{"compound": "Ba2IrPtGe", "space_group": "P4/nmm", "method": "PBEsol", "elastic constant C33 [GPa]": 66.23, "elastic constant C44 [GPa]": 8.66, "Poisson's ratio (Hill average)": 0.334}
{"compound": "Ca2Ir4ZnGe3", "space_group": "P-4m2", "system": "neutral Ca vacancy defect, 30-atom cell, chemical potentials of the pure elements", "method": "PET-OMAD-S (machine-learned potential)", "formation energy [eV]": 3.66}
{"compound": "MgCdHgZnS4", "space_group": "I-4", "method": "PBEsol", "longitudinal speed of sound in a polycrystal [km/s]": 4.352, "transverse speed of sound in a polycrystal [km/s]": 2.059, "elastic Debye temperature [K]": 243.1}
{"compound": "Mg3Bi2", "system": "(0001) film, about 14 Å thick", "method": "PBEsol", "electron affinity [eV]": 4.66}
{"compound": "Zn4SSe2Te", "space_group": "R3m", "system": "(11-20) surface, 4.0 Å film", "method": "r2SCAN", "electron affinity [eV]": 2.98}
{"compound": "W3As5Br", "space_group": "C2/m", "system": "closely spaced dopants", "method": "HSE06", "density of states within about 0.4 eV of the Fermi level [states/eV per atom]": 0.326}
{"compound": "Pd2SnTe3Se3", "space_group": "Cm", "system": "neutral Pd antisite on the Se site (next to 3 Pd), 27-atom simulation cell", "method": "HSE03", "remark": "doubtful", "density of states within about 0.4 eV of the Fermi level [states/eV per atom]": 0.369}
{"compound": "PtGeTe", "space_group": "P213", "system": "(001) surface, 6.3 Å slab", "method": "PBEsol", "work function [eV]": 4.41}
{"compound": "Ga3PAs2", "space_group": "Pm", "system": "neutral As vacancy defect (site 2 of 4), 24-atom simulation cell", "method": "HSE06", "calculated widest gap near the Fermi level [eV]": 0.354, "calculated gap between filled and empty levels [eV]": 0.000}
{"compound": "W2Co3CuNi2", "space_group": "C2", "method": "SevenNet-0 (machine-learned potential)", "remark": "doubtful: it relaxed to a cell whose proportions differ from the given one's by over 8%", "formation energy [eV/atom]": 0.01}
{"compound": "Ti2Au2C", "space_group": "R-3m", "system": "(10-11) surface, 10.5 Å slab", "method": "r2SCAN+SOC", "remark": "doubtful: it includes the strain energy of another functional's geometry", "surface energy [J/m2]": 1.65}
{"compound": "CuZnOS", "space_group": "P3m1", "method": "MACE-MPA-0 (machine-learned potential)", "shear modulus (Hill average) [GPa]": 23.78, "Young's modulus (Hill average) [GPa]": 64.26, "elastic constant C11 [GPa]": 103.0, "elastic constant C12 [GPa]": 57.70, "elastic constant C13 [GPa]": 50.75, "elastic constant C33 [GPa]": 124.3}